Calculated properties

Compound; Space group; Case; Functional; Remark; Result
O-terminated TiN(111) with 1 ML O on the sites of the next N layer and H on 1/3 of the O atoms; -; Hf(NO3)4 adsorbed, in-plane cell area 0.93 nm²; r2SCAN+rVV10; includes a rearrangement of the surface; "shortest distance from the molecule's O to the surface's Ti 1.90 Å; shortest distance from the molecule's N to the surface's Ti 2.03 Å; shortest distance from the molecule's O to the surface's H 1.66 Å; elongation of the molecule's most stretched N-O bond on adsorption 16 %; net Bader charge of the adsorbed molecule -1.22 e"
gaseous CH3CH2NHCH2; -; -; ωB97M-V//ωB97X-D3(BJ); not checked against measurements; adiabatic ionization energy 5.69 eV
attack of HF2⁻ in water that breaks the Si-Si bond (SiH2-SiH2) of cyclic SiH2(SiH2)4 (an a-Si cluster model); -; associative pathway, 3 additional explicit waters, etchant concentration 1 mol/L; PBE0-D3(BJ)/SMD//B3LYP-D4; this method missed its lab check; "Gibbs energy of the reactant complex relative to the separated reactants (25 °C) 33.3 kJ/mol; Gibbs energy of the first transition state relative to the separated reactants (Si-F forms and 2 H transfers, 25 °C) 66.5 kJ/mol; Gibbs energy of the first intermediate relative to the separated reactants (adduct, 25 °C) 56.7 kJ/mol; Gibbs energy of the second intermediate relative to the separated reactants (with the bond broken and a new group on the center, 25 °C) 92.8 kJ/mol; Gibbs energy of the product complex relative to the separated reactants (25 °C) -38.4 kJ/mol"
CN adsorbed on CN-covered Ir(111) (initial coverage 6.8 per nm²); -; slab cell with a surface area of 1.03 nm²; rev-vdW-DF2; "this method missed its lab check on clean surfaces; the layer rearranges into a higher form than its reference, and a lower one may exist"; "formation energy (against CH4(g), NH3(g) and H2(g)) 3.28 eV; change in adsorption energy from the clean surface (positive if weaker) 0.88 eV"
cubic CdTe; No. 216; intrinsic stacking fault on (111), compressed by 3% perpendicular to the plane, with the work term for that constant stress included, periodic images 51 Å apart; HSE06 on r2SCAN geometries; not checked against measurements; calculated band gap without the fault 1.503 eV
Si-H bond cleavage in SiH(SiH3)2-H (Si cluster model) by aqueous HF; -; associative pathway, 3 additional explicit waters, etchant concentration 1 mol/L; r2SCAN-D4/SMD//B3LYP-D4; "this method missed its lab check; in ωB97M-V/SMD it lies below a neighboring minimum, so is no barrier from that side"; Gibbs energy of the second transition state relative to the separated reactants (Si-H breaks and H transfer, 25 °C) 70.7 kJ/mol
cubic PdAl; No. 198; Al self-interstitial, most stable open-site configuration found, dumbbells excluded; r2SCAN meta-GGA; -; relaxation volume (128-site supercell) 21.7 Å³
gaseous SiF2I2; -; 10 Pa in 100 Pa N2; unimolecular rate theory on CCSD(T)//PBE0-D3(BJ); the same calculation in ωB97M-V missed its lab check on main-group rates; "log10 of an upper bound on the total one-step unimolecular decomposition rate in s⁻¹ (100 °C) -26.9; log10 of an upper bound on the total one-step unimolecular decomposition rate in s⁻¹ (200 °C) -18.2; log10 of an upper bound on the total one-step unimolecular decomposition rate in s⁻¹ (300 °C) -12.7; log10 of an upper bound on the total one-step unimolecular decomposition rate in s⁻¹ (400 °C) -8.9; temperature at which an upper bound on the total one-step unimolecular decomposition rate reaches 0.01 s⁻¹ 735 °C"
orthorhombic Si2N2O; No. 36; N-on-O antisite defect adjacent to a vacancy on the O sublattice, charge -1, Cs symmetry, local vibrational mode: the highest of 2, an asymmetric Si-N-Si stretch; HSE06 at r2SCAN's lattice; "its lab check passed, but had no case like this; the structure may be metastable in r2SCAN"; harmonic wavenumber 1311 cm-1
reaction in which peracetic acid oxidizes the Ge–Si bond of the SiGe model cluster Ge(GeH3)(SiH3)(OH)–SiH3 in water; -; stepwise oxidation mechanism, 3 additional explicit waters, etchant concentration 1 mol/L; B3LYP-D4/C-PCM; "this method missed its lab check; ωB97M-V's barriers for Ge and SiGe are far above those from measured etch rates"; Gibbs energy rise at 25 °C (between the two points that set ωB97M-V's barrier) 75.9 kJ/mol
wurtzite CoO(0001) with 5.7 bridging OH per nm² (a model of cobalt's native oxide) versus methylated amorphous SiO2 (a model of SiOCH), with 2.8 Si-CH3 and 1.4 OH per nm²; -; initial uptake of tricarbonyl(2,3-dimethylbutadiene)ruthenium with no inhibitor, precursor at 10 Pa; transition-state theory on optB88-vdW//r2SCAN+rVV10 (no better than guessing on published processes); "r2SCAN+rVV10 missed its lab check on sticking probabilities; first steps on ideal surfaces, not a film's selectivity; one patch of a glass that a learned potential made; the slab may have a lower form; this approach missed its lab check on selectivity; this method nearly closes the oxide's gap; uptake on SiOCH may be too low; uptake on oxidised Co may be too low"; log10 of the uptake rate on oxidised Co over that on SiOCH (150 °C) 0.4
trigonal SiO2; No. 152; α-quartz structure, uniaxial strain perpendicular to the (10-10) plane, in-plane lattice parameters fixed; r2SCAN meta-GGA; past the peak, where the crystal may have given way; true tensile stress (at 37.5% tensile strain) 51.7 GPa
unsupported (001) thin film of β-phase (C2/m) Ga2O3 with a thickness of 6 cation layers; -; 2×1 slab supercell, top and bottom each binding 5 H2O per 37 Å² cell, (hkl) in the 12.2 × 3.0 × 5.8 Å setting; one-shot HSE06 on r2SCAN+rVV10 orbitals and geometries; "this method missed its lab check; some molecules are loosely bound and turn easily; sensitive to the arrangement of H; the k-mesh can miss a band edge"; ionisation energy (from the bulk band edge, mean of both faces) 9.09 eV
O-site F dopant in low-density a-InGaZnO4 (4.75 g/cc); -; charge -1, as a fluoride ion, with two electrons trapped near it, with F bonded to Ga at 1.84 Å, Zn at 2.17 Å; r2SCAN meta-GGA; "a learned potential made the glass; in a larger cell the conduction band may take its electrons"; "highest harmonic wavenumber of the defect's atoms, with the host held 470 cm-1; Bader charge of that F -0.79 e"
Cu (111) surface, no adsorbates; -; etch step Cl2(g) → 2 Cl (each on 3 Cu) (Cl2 breaking its Cl-Cl bond), 0.88 nm² slab cell; r2SCAN+rVV10; "not checked against measurements; no saddle was found"; activation barrier (from the start of the path) 0.00 eV
Ca/Si co-substituted wurtzite Al0.75Sc0.25N with cation-site fractions of 4.17% Ca and 4.17% Si; -; unstressed single-domain crystal, disorder represented by a single Al32Sc12Si2Ca2N48 quasirandom cell; r2SCAN+rVV10; -; "clamped-ion piezoelectric constant e33 -0.50 C/m²; internal-strain part of the piezoelectric constant e33 2.67 C/m²; clamped-ion elastic constant C33 385 GPa"
reaction AlH(Me-amd)* → Al(Me-amd)* + H* on Co(0001); -; Me-amd: N,N'-dimethylacetamidinate; r2SCAN+rVV10//rev-vdW-DF2; the same calculation in rev-vdW-DF2 missed its lab check; activation barrier from the adsorbed reactant 0.72 eV
wurtzite-type Al0.75Sc0.25N with lutetium substituted on 12.5% of the cation sites; -; unstressed single-domain crystal, disorder represented by a single Al30Sc12Lu6N48 quasirandom cell; DFT-LDA; not checked against measurements; "piezoelectric constant e33 2.96 C/m²; piezoelectric constant e31 -0.85 C/m²; piezoelectric constant e15 -0.25 C/m²; piezoelectric constant e31,f of a clamped film -3.10 C/m²"
amorphous HfO2 surface bearing 6.7 OH groups per nm²; -; reaction Hf(NO3)4 → Hf(NO3)3* + NO3*, 1.19 nm² supercell, gas pressure 10 Pa; transition-state theory on rev-vdW-DF2//r2SCAN+rVV10; "this method missed its lab check on sticking probabilities; a higher saddle may lie on the way; a lower, reacted state exists; one patch of a glass that a learned potential made; the product can fall back, so it assumes a further step that takes 1 s"; "log10 of the net rate per site in s⁻¹, ignoring competing reactions (150 °C) 3.3; log10 of the net rate per site in s⁻¹, ignoring competing reactions (250 °C) 2.9; log10 of the net rate per site in s⁻¹, ignoring competing reactions (350 °C) 1.5; log10 of the net rate per site in s⁻¹, ignoring competing reactions (450 °C) -0.8"
bare Si(100), with buckled dimers (p(2×2)); -; "O atom (bonded to C; one of 2 alike) of intact adsorbed CoCp(CO)2, coverage 0.85 per nm²"; HSE06 ΔSCF on r2SCAN+rVV10 geometries; "not checked against measurements; partly dissociated, with a bond stretched by over 18%; less sure, as electrons probably drifted into a level that the hole pulls down"; core-level O 1s binding-energy shift (relative to O bonded to C in gaseous CoCp(CO)2) -0.50 eV
SiH3OC(CH3)(CHC(CH3)(O)) adsorbed on Co/Si-terminated CoSi(100); -; -; optB88-vdW//rev-vdW-DF2; "the same calculation in rev-vdW-DF2 missed its lab check; a lower, chelated state may have been missed"; "adsorption energy (negative if bound) -2.84 eV; formation energy (against CH4(g), H2O(g), SiH4(g) and H2(g)) 2.16 eV"
orthorhombic YSi; No. 63; off-center Cl on Si's site; r2SCAN meta-GGA; not checked against measurements; "formation energy relative to that of Cl's most stable site (extreme Y-rich limit, where a native defect costs no energy) 0.00 eV; formation energy relative to that of Cl's most stable site (extreme Si-rich limit, where a native defect costs no energy) 1.18 eV; formation energy relative to that of Cl's most stable site (chemical potentials midway between their two extremes) 0.00 eV"
CH3* → CH2* + H* on W(110); -; -; optB88-vdW//rev-vdW-DF2; the same calculation in rev-vdW-DF2 missed its lab check; activation barrier from the adsorbed reactant 0.60 eV
aqueous cleavage of the Si-N bond of Si(SiH3)(NH2)2-NHSiH3 (a cluster model of silicon-rich nitride) by F⁻; -; associative pathway, 3 additional explicit waters, etchant concentration 1 mol/L; ωB97M-V/C-PCM//B3LYP-D4; "this method missed its lab check; in ωB97M-V/SMD it lies below a neighboring minimum, so is no barrier from that side"; Gibbs energy of the second transition state relative to the separated reactants (H transfer, 25 °C) 65.4 kJ/mol